Computed values

Task: estimate the r2SCAN+rVV10 result for cubic Si3(BO3)4 (I-43d, No. 220).
Answer: formation energy -2.8 eV per atom

Q: What does r2SCAN meta-GGA give for RbIO2F2 (Pca21)?
A: The electronic permittivity is 2.70.

Q: What does r2SCAN meta-GGA give for hexagonal SrPd9Sb2P3 (P-62m, No. 189)?
A: The highest vibration at Γ, without the longitudinal shift is 286 cm⁻¹, the lowest optical vibration is 26 cm⁻¹ and the frequency of Sr in step with its own copies is 119 cm⁻¹.

Task: estimate the r2SCAN+rVV10 result for monoclinic Ni4Bi13I6 (P2/m, No. 10).
Answer: magnetic moment 0.0 μB per atom

Q: What does HSE06+D3 give for AsSCl (P21/c)?
A: The calculated band gap is 2.9 eV.

Task: estimate the r2SCAN meta-GGA result for RbBr3 (P4/mmm).
Answer: electronic permittivity 4.71

Task: estimate the r2SCAN+rVV10 result for Tl9SbTe3S3 (P1).
Answer: magnetic moment 0.0 μB per atom

Task: estimate the r2SCAN meta-GGA result for MgTi4C2S (R-3m).
Answer: formation energy -1.0 eV per atom

Task: estimate the r2SCAN meta-GGA result for LiPt (P-6m2).
Answer: magnetic moment 0.0 μB per atom

Q: What does r2SCAN meta-GGA give for cubic Sr3In (Fm-3m, No. 225)?
A: The share of sunlight that a flat surface absorbs is 42 %, the plasmonic quality −ε1/ε2 at 633 nm is 0.47, the reflectance at 633 nm is 59 %, the transmittance of daylight through a film 10 nm thick is 35 %, the contrast of the reflectance between polarisations at 633 nm is 0 points and the ratio of the second-greatest to the greatest of the three principal plasma energies is 1.

Task: estimate the r2SCAN, of the electrons alone, at long wavelengths result for tetragonal NaAlTe2 (I4/mcm, No. 140).
Answer: birefringence 0.293 and refractive index 2.573

Task: estimate the r2SCAN meta-GGA result for SnSb2Te (R-3m).
Answer: share of sunlight that a flat surface absorbs 14 %, plasmonic quality −ε1/ε2 at 633 nm 1.79, reflectance at 633 nm 86 %, transmittance of daylight through a film 10 nm thick 16 %, contrast of the reflectance between polarisations at 633 nm 0 points and mean ε2 of the transitions between bands from 800 to 2500 nm 144.5

Q: What does r2SCAN meta-GGA give for tetragonal NbGeSb (P4/nmm, No. 129)?
A: The resistivity at 300 K of a square wire 8 nm wide in r2SCAN is 85.4 μΩ cm.

Task: estimate the r2SCAN meta-GGA result for orthorhombic Na2CuP (Cmcm, No. 63).
Answer: electronic permittivity 8.74, lowest optical vibration 108 cm⁻¹, highest vibration at Γ, with the longitudinal shift 396 cm⁻¹ and frequency of Na in step with its own copies 158 cm⁻¹

Task: estimate the r2SCAN meta-GGA result for trigonal MgBe2N2 (P-3m1, No. 164).
Answer: electronic permittivity 4.37, lowest optical vibration 329 cm⁻¹, highest vibration at Γ, with the longitudinal shift 980 cm⁻¹ and polar coupling factor 1/ε∞ − 1/ε0 0.142

Task: estimate the r2SCAN+rVV10 result for orthorhombic CsAuTe (Pmma, No. 51).
Answer: magnetic moment 0.0 μB per atom

Q: What does r2SCAN+rVV10 give for rhombohedral LiNb2Se4 (R-3m, No. 166)?
A: The magnetic moment is 0.0 μB per atom.

Task: estimate the r2SCAN meta-GGA result for AgZn (Pnma).
Answer: formation energy 0.0 eV per atom
Measurements on AgZn (phase not stated) find a formation enthalpy of -14.2 kJ/mol (298 K).

Q: What does phonons alone in PBEsol, at 300 K give for YCdSn (I4/mmm)?
A: The mean free path of electrons at 300 K is 15.2 nm.

Q: What does a learned potential, Reuss's bound at 300 K, on a structure that the potential relaxed and DFT didn't give for tetragonal PrPd2Hg6Bi (I4/mmm, No. 139)?
A: The Reuss bulk modulus at 300 K by a learned potential is 72 GPa.

Q: What does BSE on r2SCAN give for monoclinic (HF)2(NOF3) (Pm, No. 6)?
A: The linear dichroism of the N K edge is 25.574 Mb and the depth of the N K edge's first peak under the conduction band by the Bethe-Salpeter equation is 6.6 eV.

Task: estimate the r2SCAN meta-GGA result for cubic URe3C (Pm-3m, No. 221).
Answer: width of the hyperbolic range of photon energy 0.00 eV, chroma C* 1, lightness L* 82, redness a* -1, yellowness b* 1 and least plasma energy over polarisations 4.44 eV

Task: estimate the PBEsol, from the optical spectrum result for hexagonal Mg3Zn5B (P-62m, No. 189) (wavelength: 633, thickness: 10).
Answer: plasma energy of the free electrons 6.08 eV

Q: What does HSE06 hybrid DFT give for hexagonal Ra2SrF6 (P-62m, No. 189) (remark: without LO-TO splitting)?
A: The highest zone-center phonon is 345 cm⁻¹.